Calculated properties

Within GGA-PBEsol, the Sn2PbSe3 (11-20) surface [P-3m1, #164] (6.4 Å thick) is found to have a γ_surf of 0.55 J/m^2.
the Pd2TeSe3 (100) surface [P2_1, #4] (6.1 Å thick) was studied in SevenNet-l3i5 (machine-learned potential), where its γ_surf equals 0.16 J/m^2.
the RuTiSi (001) surface [Pnma, #62] (14.5 Å thick) was studied in r2SCAN meta-GGA (remark: doubtful: it includes the strain energy of another functional's geometry), where its γ_surf equals 2.63 J/m^2.
Within PET-OMAD-S+D3(BJ) (machine-learned potential), the CdMg4S5 (100) surface [I-4m2, #119] (8.1 Å thick) is found to have a γ_surf of 0.79 J/m^2.
the AlLiO2 (001) surface [P4_12_12, #92] (7.8 Å thick) was studied in GGA-PBEsol, where its γ_surf equals 1.70 J/m^2.
Within EAM (force field), the Ni (111) surface [Fm-3m, #225] (14.0 Å thick) is found to have a γ_surf of 1.63 J/m^2. Experiment gives Ni (Fm-3m) a mean surface energy of 1.86 J/m² (in ultra high vacuum or helium).
Within GGA-PBE, the NiFeB2 (100) surface [Pmn2_1, #31] (6.1 Å thick) (remark: doubtful) is found to have a γ_surf of 2.98 J/m^2.
The (001) surface of beta-Ag2Te [P21/c] (11.4 Å film) was studied in GGA-PBEsol, where its γ_surf equals 0.49 J/m^2.
Within GGA-PBEsol, the (100) surface of ScCo2Si2 [I4/mmm] (5.6 Å film) is found to have a γ_surf of 2.56 J/m^2.
the delafossite InAgO2 (11-20) surface [R-3m, #166] (6.6 Å thick) was studied in MACE-MPA-0 (machine-learned potential), where its γ_surf equals 0.77 J/m^2.
Within PET-OMat-S (machine-learned potential), the WTa (100) surface [Cmmm, #65] (11.2 Å thick) is found to have a γ_surf of 3.29 J/m^2.
the PtTe (11-20) surface [R-3m, #166] (7.9 Å thick) was studied in GGA-PBEsol, where its γ_surf equals 0.96 J/m^2.